First-principles data

According to DFT (r2SCAN), the (10-11) facet of hexagonal CaMg₆Zn₆ (P6/mmm) (4.2 Å thin film) has a density of states within about 0.2 eV of the Fermi energy of 0.511 states/eV per atom. According to DFT (r2SCAN), a (11-20) film of BaSr₂Cu (thickness: approx. 9 Å, indexing: ordered cell, substitution: Eu for outermost Ba) has a density of states within about 0.2 eV of the Fermi energy of 0.828 states/eV per atom, an electron spin polarization in an energy window around EF of 49.46 % and a largest on-site spin moment of 6.771 μ_B. At the SOGGA level, the (10-10) facet of rhombohedral Ti₂Ni₃Cu₃ (R32) (7.8 Å thin film) shows a density of states within about 0.2 eV of the Fermi energy of 0.713 states/eV per atom. At the DFT (r2SCAN) level, the (0 0 1) facet of orthorhombic LaIrAl₂ (Cmcm) (14.6 Å thin film) shows a density of states within about 0.2 eV of the Fermi energy of 0.589 states/eV per atom. At the MVS level, the (0 1 0) facet of monoclinic Si₂CGe (C2/m) (3.5 Å thin film) shows a density of states within about 0.2 eV of the Fermi energy of 0.050 states/eV per atom. At the hybrid DFT (HSE06) level, a (110) film of YAuCuIn (about 10 Å thick, with Pt for the outermost Au) (remark: doubtful) shows a density of states within about 0.2 eV of the Fermi energy of 0.481 states/eV per atom. At the DFT (r2SCAN) level, the (0 0 1) facet of monoclinic Fe₃PdNi₆ (P2₁/m) (8.2 Å thin film) shows a density of states within about 0.2 eV of the Fermi energy of 0.728 states/eV per atom, an electron spin polarization in an energy window around EF of -60.49 % and a largest on-site spin moment of 3.262 μ_B. According to DFT (PBEsol), the (0 0 1) facet of tetragonal MgHfSb (P4/nmm) (7.3 Å thin film) (remark: doubtful) has a density of states within about 0.2 eV of the Fermi energy of 0.319 states/eV per atom. According to DFT (PBEsol), the (1 1 0) facet of tetragonal TaNiAl₂ (P4/mmm) (4.0 Å thin film) has a density of states within about 0.2 eV of the Fermi energy of 0.531 states/eV per atom. At the DFT (PBEsol) level, the (1 1 0) facet of monoclinic Mg₃ZnAl (C2/m) (4.2 Å thin film) (remark: doubtful) shows a density of states within about 0.2 eV of the Fermi energy of 0.630 states/eV per atom. According to hybrid DFT (HSE06), BaY2O2 (I4/mmm) has a density of states within about 0.2 eV of the Fermi energy of 0.386 states/eV per atom. According to DFT (LDA), the (1 1 0) facet of tetragonal MgRuGa (I4mm) (6.7 Å thin film) has a density of states within about 0.2 eV of the Fermi energy of 0.686 states/eV per atom. At the GAM level, a sheet of monoclinic Nb₄GeSe₈ (C2/m) (2-layer slab) shows a density of states within about 0.2 eV of the Fermi energy of 0.553 states/eV per atom. According to hybrid DFT (HSE06), a (0001) film of elemental iron (t ≈ 8 Å, outermost Fe atoms replaced with Ag) has a density of states within about 0.2 eV of the Fermi energy of 0.378 states/eV per atom, an electron spin polarization in an energy window around EF of -53.19 % and a largest on-site spin moment of 2.908 μ_B. According to SOGGA, a (100) film of In₂Te (t ≈ 9 Å, outermost In atoms replaced with Tl) has a density of states within about 0.2 eV of the Fermi energy of 0.415 states/eV per atom. At the DFT (r2SCAN) level, a sheet of monoclinic PtTa₂S₆ (C2/m) (1L) shows a density of states within about 0.2 eV of the Fermi energy of 0.112 states/eV per atom. According to DFT (LDA), the (0 0 1) facet of tetragonal TiNb₄C₄ (I4/m) (6.7 Å thin film) (remark: doubtful) has a density of states within about 0.2 eV of the Fermi energy of 0.383 states/eV per atom. According to DFT (PBEsol), the (10-10) facet of hexagonal BaSr₂Ag₆ (P6/mmm) (14.2 Å thin film) (remark: doubtful) has a density of states within about 0.2 eV of the Fermi energy of 0.337 states/eV per atom. At the DFT (PBEsol) level, the (0 1 0) facet of monoclinic TaW₂Mo₄ (Cm) (4.7 Å thin film) shows a density of states within about 0.2 eV of the Fermi energy of 1.247 states/eV per atom. According to DFT (r2SCAN), the (11-20) facet of trigonal Ti₃WAl₂C₂ (P3m1) (4.5 Å thin film) has a density of states within about 0.2 eV of the Fermi energy of 0.655 states/eV per atom. At the GAM level, the (10-11) facet of trigonal Mg₇In₂ (P-31m) (8.1 Å thin film) shows a density of states within about 0.2 eV of the Fermi energy of 0.451 states/eV per atom. According to hybrid DFT (HSE06), monoclinic Mg₂Pd₄Sn₃ (C2/m) has a density of states within about 0.2 eV of the Fermi energy of 0.294 states/eV per atom. At the DFT (LDA) level, the (11-20) facet of hexagonal MgSc₄C₂S (P-6m2) (5.0 Å thin film) shows a density of states within about 0.2 eV of the Fermi energy of 0.740 states/eV per atom. According to DFT (r2SCAN), the (10-10) surface of PdNiSn2 (P-3m1) (10.4 Å film) (remark: doubtful) has a density of states within about 0.2 eV of the Fermi energy of 0.473 states/eV per atom. At the HSE12s level, tetragonal BaMgAg (P4/nmm) shows a density of states within about 0.2 eV of the Fermi energy of 0.809 states/eV per atom. At the v2-sregTM level, tetragonal Pd₄P (I4₁/a) shows a density of states within about 0.2 eV of the Fermi energy of 0.415 states/eV per atom. At the DFT (r2SCAN) level, the (110) surface of WMoGe4 (P4/mmm) (9.3 Å film) shows a density of states within about 0.2 eV of the Fermi energy of 0.578 states/eV per atom. According to v2-sregTM, the (10-10) surface of Ta2Nb (P-3m1) (16.1 Å film) has a density of states within about 0.2 eV of the Fermi energy of 1.418 states/eV per atom. According to hybrid DFT (HSE06), the (010) surface of YAu6Al (C2/m) (6.5 Å film) has a density of states within about 0.2 eV of the Fermi energy of 0.305 states/eV per atom. At the r2SCAN-L level, a sheet of rhombohedral Sc₂PTe₂ (R-3m) (3-layer slab) shows a density of states within about 0.2 eV of the Fermi energy of 0.503 states/eV per atom. According to TM, tetragonal V₇Ge (I4/mmm) has a density of states within about 0.2 eV of the Fermi energy of 1.353 states/eV per atom. At the DFT (PBEsol) level, the (001) surface of Sc2TiMnSi2 (P-4m2) (7.0 Å film) shows a density of states within about 0.2 eV of the Fermi energy of 0.826 states/eV per atom, an electron spin polarization in an energy window around EF of 7.32 % and a largest on-site spin moment of 1.626 μ_B.